Compound	Space group	Theory	Result
Pt₂FeW	P4/mmm, tetragonal	r²SCAN	atomic volume 15 Å^3/atom
Ga₂Pd₅MgCa₂	P4/mbm, tetragonal	r²SCAN	Re(ε) at 633 nm -8.2; imaginary part of the dielectric function at 633 nm 10
CdNaKTe₂	I4̄m2, tetragonal	r2SCAN+rVV10	energy above the convex hull 46 meV/atom; cohesive energy 2.60 eV per atom; crystallographic density Dx 4.32 g/cc; formation enthalpy with spin-orbit coupling -0.914 eV per atom
Ca2Pt2Al	Immm	r²SCAN	formation energy -1.1 eV per atom
OsPm₂LiO₆	P2₁/c, monoclinic	r²SCAN	electron m* at 21° relative to [101] 2.4 mₑ; me* along b 4.2 mₑ; electron m* at 14° relative to [101̄] 5.6 mₑ
Ga₄CaSr₂	Immm, orthorhombic	r²SCAN	maximum ρλ over the transport axes 50.0 ×10⁻¹⁶ Ω m²
SnInPt₂Ba	P4/nmm, tetragonal	r²SCAN	first-neighbor distance r(Pt–In) 2.72 Å; first-neighbor distance r(Pt–Sn) 2.72 Å; first-neighbor distance r(Ba–Pt) 3.48 Å
MgCoO₅P	P1̄, triclinic	r2SCAN+U shifted to the HSE06 gap	refractive index at 589 nm for light polarized at 32° to a 1.78; refractive index for 589 nm light polarised at an angle of 23° to the b-axis 1.81; refractive index for 589 nm light polarised parallel to the c-axis 2.36
Th₂AcGeN₅	I4/mcm, tetragonal	r²SCAN	atomic volume 15 Å^3/atom
KSbO2	C2/c	r²SCAN	elastic tensor component C11 57.8 GPa; elastic tensor component C12 19.4 GPa; elastic tensor component C13 36.4 GPa; elastic tensor component C22 23.7 GPa; elastic tensor component C23 23.0 GPa; elastic tensor component C33 110 GPa
SnNi₄Sr₂Ge₃	P4̄m2, tetragonal	r²SCAN	atomic volume 18 Å^3/atom
WAl₂O₆	P4₂/mnm, tetragonal	HSE	computed smallest direct gap 3.05 eV; computed band gap with SOC 3.04 eV; computed lowest direct bandgap including spin-orbit interaction 3.04 eV
C₁₆H₂Br₂F₁₀N₄	P1̄, triclinic	r2SCAN+rVV10	energy separation between the two highest valence bands 0.08 eV
C₆H₁₈Cl₄MnN₂	P2₁/c, monoclinic	r2SCAN+rVV10	crystallographic density Dx 1.54 g/cc
AlNi₄La₂Ge₃	P4̄m2, tetragonal	r²SCAN	spectral width of the hyperbolic regime 0.00 eV; interband ε2 averaged over 800–2500 nm 29
Sn₂Au₄K	I4̄c2, tetragonal	r²SCAN	unscreened free-electron (Drude) plasma energy 4.67 eV; minimum principal-axis bare plasma energy ħω_p,min 4.18 eV; lowest plasmon frequency 9.97 eV; −Re(ε)/Im(ε) at a wavelength of 633 nm 0.16; solar absorptance at zero transmittance 42 %; daylight transmission at 10 nm thickness 28 %